[GGA-PBE] CsTl4Br5 (cesium thallium bromide) (space group C2/m, no. 12): atomic volume = 41.0 Å^3/atom
[r²SCAN] Ca-Sn compound Ca3Sn2 (space group P4/mbm, no. 127): formation energy from the elements = -0.70 eV per atom
[r²SCAN+U] Ni2MoO5 (nickel molybdenum oxide) (space group I4_1/amd, no. 141): magnetization M = 0.00 μB/atom
[GGA-PBE] K3PO4 (space group Pmmn): formation energy from the elements = -2.17 eV per atom; vs experiment: K3PO4 (Pnma): formation enthalpy = -1988.2 kJ/mol (298.15 K)